First-principles data

Task: estimate the B2GP-PLYP-D3(BJ)//ωB97X-D3(BJ) result for the gas-phase ion-pair formation e⁻ + TaF2(NH2) → TaF(NH2)⁺ + F⁻ + e⁻ (remark: not checked against measurements; a ground state's spin is unsure).
Answer: Eth (thermochemical, 0 K) 10.44 eV

Task: estimate the B2GP-PLYP-D3(BJ)//ωB97X-D3(BJ) result for GaH₂Br → GaHBr + H (gas phase) (remark: not checked against measurements).
Answer: bond dissociation energy at 0 K 3.21 eV

Q: What does RPBE give for Ta-segregated Mo(001)/TiN(001) coincidence interface (0.79 nm² of interface per solute atom, surface cell ratio 8:9, relative rotation 45°, residual TiN strain -0.7% / -0.7%) (remark: the same calculation in r2SCAN missed its lab check; an idealized interface, with no sites tried inside the TiN)?
A: The effect of solute on work of separation, per solute atom, Rice-Wang (positive = cohesion-enhancing, negative = embrittling), TiN-side fracture surface carrying the solute is 4.98 eV.

Q: What does r2SCAN + Boltzmann transport with a constant mean free path give for TiAs (titanium monoarsenide) in P6₃/mmc (r2SCAN lattice parameters and atomic positions) (remark: this method missed its lab check; the bands' parts of the mean Hall coefficient nearly cancel, so unequal scattering could change even its sign)?
A: The initial slope dρ_H/dB of the ordinary Hall resistivity for B ∥ a at 295 K (negative if electron-like) is -1.60 ×10⁻¹⁰ m³/C, the weak-field ordinary Hall constant at 295 K for a c-axis field (positive if hole-like) is -3.02 ×10⁻¹⁰ m³/C and the 295 K ordinary Hall coeff. (low field, avg. over directions, − for electrons, + for holes) is -2.08 ×10⁻¹⁰ m³/C.

Task: estimate the r2SCAN+rVV10 result for single Ga atom on a freestanding hexagonal-phase SiO₂ bilayer, pristine (at the saddle point for penetration through the sheet).
Answer: distance from the sheet's mid-plane 1.29 Å, Bader charge on the Ga atom 0.10 e, Hirshfeld spin moment of Ga 0.62 μB, total magnetisation 1 μB, shortest gallium–oxygen distance 2.79 Å and shortest gallium–silicon distance 3.10 Å

Q: What does transition-state theory on HSE06-D3(BJ)//r2SCAN+rVV10 give for HfCl4 adsorbed on a full inhibitor layer of hexanethiol (bound by HexSH + OH* → C6H13S* + H2O; 4.2 per nm²), less one molecule per cell, on amorphous HfO2 with 6.7 OH per nm² (1.19 nm² cell, gas at 10 Pa) (remark: not checked against measurements; one patch of a glass that a learned potential made; with estimated vibrations)?
A: The base-10 logarithm of the equilibrium fractional coverage of the intact adsorbate at 250 °C, without reactions is 0.0.

Task: estimate the harmonic transition-state theory on optB88-vdW//rev-vdW-DF2 result for the reaction CH2NC(CH3)NCH* → CHNC(CH3)NCH* + H* on Al/Co-terminated CoAl(110) (remark: the same calculation in rev-vdW-DF2 missed its lab check on barriers).
Answer: log10 of the forward rate constant in s⁻¹ at 200 °C 10.1, log10 of the forward rate constant in s⁻¹ at 300 °C 10.6, log10 of the forward rate constant in s⁻¹ at 400 °C 11.0 and lg(k_rev/s⁻¹) at 300 °C, site-normalised, unit coverages 7.2

Q: What does r2SCAN+rVV10 with its own Born charges and ε∞ give for perovskite NaTaO3 ((001) film at -2% biaxial strain, space group Pnma, pseudocubic axes a ≤ b, single domain at 0 K and fixed strain) (remark: this method missed its lab check; a very soft mode makes the permittivity uncertain normal to the film; functionals disagree over twofold along one direction; the soft mode is very sensitive to the pseudopotentials)?
A: The zero-frequency relative permittivity along a is 59.8, the static permittivity εb is 59.8 and the total (ionic + electronic) dielectric constant in the c direction is 520.

Task: estimate the a collision-limit estimate on ωB97M-V//PBE0-D3(BJ) result for the gas-phase reaction Zr(NH2)(NMe2)3 → Zr(NMe2)3 + NH2 (remark: not checked against measurements).
Answer: log10 of an upper bound on the high-pressure rate constant in s⁻¹ at 200 °C -29.2, log10 of an upper bound on the high-pressure rate constant in s⁻¹ at 300 °C -21.1 and log10 of an upper bound on the high-pressure rate constant in s⁻¹ at 400 °C -15.5

Task: estimate the PBE0-D3(BJ)/SMD//B3LYP-D4 result for aqueous-phase Si–F scission of SiF₃-F by H₃PO₄ (with 3 extra explicit water molecules and 1 M etchant, via an associative route other than the lowest route identified) (remark: this method missed its lab check).
Answer: largest free energy barrier at 25 °C measured from the reactants or any preceding minimum 55.5 kJ mol⁻¹

Q: What does transition-state theory on rev-vdW-DF2//r2SCAN+rVV10 give for the reaction O-H* + HfCp2Me2 → O-Hf(C5H5)Me2* + CpH (HfCp2Me2 = bis(cyclopentadienyl)dimethylhafnium) on β-Si3N4(0001) with 6.0 OH and 6.0 NH per nm² (1.50 nm² cell, gas at 10 Pa) (remark: this method missed its lab check on sticking probabilities; the slab has a lower form; with estimated vibrations)?
A: The log10 of the first-order rate constant for reaction of the adsorbed species, in s⁻¹, at 250 °C is -3.0.

Q: What does HSE give for an O vacancy near the interface of SiO2 on Si0.75Ge0.25(110) strained to Si (3.4 Å into the amorphous SiO2 from interface 2, at a site bonded to 2 Si) (remark: one site in one model)?
A: The total spin moment in charge state +2 is 0.00 μB and the minimum silicon–silicon separation across the vacancy in the +2 charge state is 5.35 Å.

Q: What does r2SCAN + T-matrix and Boltzmann transport give for S on P's site in zinc-blende GaP in F-43m (charge +1, no free-carrier scattering, 1e20 defects/cm³) (remark: this method missed its lab check on dopants that give free carriers; the defect's scattering is probably a little low)?
A: The lattice thermal conductivity κL at 200 K is 125 W/mK, the lattice thermal conductivity κL at 400 K is 59.4 W/mK and the lattice thermal conductivity κL at 600 K is 37.6 W/mK.

Q: What does transition-state theory on ωB97M(2)//PBE0-D3(BJ) give for the gas-phase reaction Ga(OtBu)3 + NH3 → Ga(NH2)(OtBu)2 + tBuOH (remark: not checked against measurements; the saddle lies below the separated products; the reactants first form a complex; the barrier from the reactants' complex may be much higher)?
A: The log10 of the pseudo-first-order rate constant in s⁻¹ at 100 Pa of co-reactant and 200 °C is 4.1, the log10 of the pseudo-first-order rate constant in s⁻¹ at 100 Pa of co-reactant and 300 °C is 3.8 and the log10 of the pseudo-first-order rate constant in s⁻¹ at 100 Pa of co-reactant and 400 °C is 3.6.

Q: What does TASK give for V_O with added N near the a-SiO₂/a-InGaZnO₄ interface (3.3 Å into the a-InGaZnO₄ from interface 1) (remark: one site in one model; includes a wider rearrangement of the stack; its depth differs with its charge; the same calculation in HSE06 missed its lab check)?
A: The E(+1/-1) − EV, with EV of amorphous InGaZnO₄ is 1.10 eV.

Q: What does r²SCAN give for an O atom (bonded to 3 In and 1 Ga at 1.85 to 2.42 Å) in non-crystalline In–Ga–Zn oxide with [In]:[Ga]:[Zn] = 3:1:2 (pristine, quenched model 1) (remark: such values missed their lab check; a learned potential made the glass)?
A: The ¹⁷O quadrupole coupling constant (C_Q) is -3.96 MHz and the EFG asymmetry parameter η is 0.57.

Q: What does r²SCAN give for vacancy-compensated La-doped Pca2₁ HfO₂, La on 6.25% of cation sites and vacancies on 1.56% of O sites (biaxially strained (-3%) (001) film, one Hf₃₀La₂O₆₃ special quasi-random supercell, monodomain state, direction 1 the long axis and direction 3 the polar axis, with P measured from fluorite) (remark: not checked against measurements; functionals disagree widely)?
A: The d33,f along the film normal is -0.04 pm/V.

Q: What does transition-state theory with Eckart tunneling on PBE0-D3(BJ)//ωB97X-D3(BJ) give for the gas-phase formation of Zn(C₂H₅)(SiH₃) and C₂H₆ from Zn(C₂H₅)₂ and SiH₄ by silylation (remark: not checked against measurements)?
A: The log10(k∞/cm³ molecule⁻¹ s⁻¹) at 100 °C is -32.7, the log10(k∞/cm³ molecule⁻¹ s⁻¹) at 200 °C is -28.6, the log10(k∞/cm³ molecule⁻¹ s⁻¹) at 300 °C is -25.8 and the log10(k∞/cm³ molecule⁻¹ s⁻¹) at 400 °C is -23.8.

Q: What does scalar-relativistic r2SCAN give for an isolated system of one neutral fluorine atom and one neutral scandium atom (lowest-lying electronic state obtained)?
A: The HOMO energy at 0.125 Å is -4.40 eV, the HOMO energy at 0.15 Å is -4.64 eV, the HOMO energy at 0.2 Å is -4.89 eV, the HOMO energy at 0.25 Å is -5.03 eV, the HOMO energy at 0.3 Å is -4.15 eV and the HOMO energy at 0.35 Å is -2.47 eV.

Task: estimate the r2SCAN+rVV10//rev-vdW-DF2 result for Ru(0001) with an adlayer of C atoms (cell cross-section 1.02 nm^2).
Answer: mean formation energy per adsorbate at 13.8 per nm², against CH₄(g) and H₂(g) 2.57 eV and mean formation energy per adsorbate at 15.7 per nm², against CH₄(g) and H₂(g) 2.83 eV

Task: estimate the r2SCAN+rVV10 result for one HF molecule in densified amorphous SiO2 (at one cell's bottleneck, in a ring of 10 Si and 10 O atoms, centred 1.78 Å from the nearest atom of the undisturbed glass, closest contact H to O 1.57 Å) (remark: the glass is a bond-switching model).
Answer: length of the activated jump 3.9 Å, maximum net displacement of a glass atom in the jump over the barrier 0.3 Å, energy barrier for that single jump from its higher-energy side at coarser settings 0.38 eV and energy barrier for that single jump from its lower-energy side at coarser settings 0.76 eV

Q: What does HSE06-D3//r2SCAN+rVV10 give for the S/Ge(100) adatom system (clean substrate, p(2×2) asymmetric-dimer model) (0.78 adsorbates per nm²) (remark: the same calculation in r2SCAN+rVV10 missed its lab check)?
A: The adsorption energy (negative if bound) is -4.01 eV.

Q: What does rev-vdW-DF2 with HSE06 band edges give for Cu_Hf in HfZrO₄ (hafnium zirconate) in P1̄ (atomically ordered alloy, each species in equilibrium with its pure elemental phase) (remark: not checked against measurements)?
A: The defect formation enthalpy with the Fermi energy at midgap is 9.43 eV and the ground-state defect charge for EF − EV = Eg/2 is -2 e.

Q: What does r2SCAN+rVV10 give for tetragonal HfO₂ in P42/nmc with Ta at 12.5% of the cation sites and cation vacancies at 3.12% of the cation sites for charge neutrality (zero external stress, random alloy modelled by one Hf₂₇Ta₄O₆₄ SQS) (remark: this method missed its lab check; the tetragonal cell is distorted, and is tetragonal only on average; linear only in small fields)?
A: The εr^S (static, mean) is 39.4, the smallest principal component of the clamped static dielectric tensor is 21.6, the intermediate principal static dielectric constant at constant strain is 40.0 and the highest principal static k value at fixed strain is 56.5.

Q: What does GGA-PBEsol give for randomly distributed substitutional Zr on Si sites in ZrSi₂ (zirconium disilicide) in Cmcm (defect-to-lattice-site ratio 5.9:100, corresponding to 9% of the silicon positions) (remark: the lattice partly rebuilt itself on relaxing)?
A: The atomic RMSD from ideal lattice sites is 0.31 Å and the largest principal strain against the perfect crystal at equal volume (in any cell, uncertain by up to 2 points) is 2.8 %.

Q: What does r2SCAN+rVV10 with PBEsol's Born charges and ε∞ give for rocksalt MgO with 4 Mg replaced by Be in a supercell of 16 formula units (one quasi-random cell, (001) film at +1% biaxial strain, space group P1, pseudocubic axes a ≤ b, single domain at 0 K and fixed strain) (remark: not checked against measurements; r2SCAN+rVV10 misses the rise in permittivity seen in real (Be,Mg)O films)?
A: The relative permittivity normal to the film between −1 and +1 MV/cm is 9.25, the induced out-of-plane polarisation at a field of 1 MV/cm, in the stiffer sense is 0.73 μC cm⁻² and the energy stored per unit volume at a through-thickness field of 1 MV/cm of the stiffer polarity is 0.36 J/cm³.

Q: What does PBEsol ΔSCF on r2SCAN geometries give for the (In_Si–Cuᵢ) defect complex in diamond cubic elemental silicon in Fd3̄m (charge 0, atom: In with 4 Si at 2.50 to 2.60 Å and 1 Cu at 2.69 Å, part of the defect) (remark: such values missed their lab check, which had only other elements; one k-point can split like atoms by about 0.3 eV)?
A: The In 3d BE shift referenced to the indium-on-silicon defect with charge -1 is 0.46 eV.

Task: estimate the r2SCAN+rVV10 result for the reaction MoCl5 → MoCl4* + Cl* on pristine TiN(100) (simulation cell cross-section 1.16 nm²).
Answer: dTS(Mo–Cl) of the bond cleaved in the reaction 3.46 Å, lower limit of the transition-state imaginary frequency 65 1/cm and zero-point energy correction to the transition-state energy relative to the separated reactants 0.03 eV

Task: estimate the HSE06 on r2SCAN geometries result for the coherent twin boundary on (111) in GaAs in F-43m (a rotation twin, with 10×10²⁰ free electrons per cm³) (remark: not checked against measurements; the cell has little or no gap).
Answer: planar fault energy 14.2 mJ/m²

Q: What does r²SCAN give for wurtzite AlN with B on 16.7% of the cation sites ((0001) film at 0% biaxial strain, one quasi-random Al40B8N48 cell) (remark: the same calculation in r2SCAN+rVV10 missed its lab check)?
A: The high-frequency dielectric constant perpendicular to the c axis is 4.32 and the out-of-plane optical dielectric constant (parallel to c) is 4.50.

Task: estimate the ωB97X-D3(BJ) result for the gas-phase addition WOF4 + NH3 → W(NH2)(OH)F4.
Answer: Hirshfeld atomic charge q(W) in the product 0.90 e

Q: What does PBE0-D3(BJ)/SMD//B3LYP-D4 with 12 explicit outer waters give for the aqueous equilibrium [TeO(HO2)(OH)4]⁻ + H2O2 ⇌ [TeO(HO2)2(OH)3]⁻ + H2O (ligand, in any protonation state: peroxide) (remark: not checked against measurements, and ωB97M-V/SMD's mean absolute error on binding constants is 1.8 log units)?
A: The decadic logarithm of Keq at 25 °C is 1.9.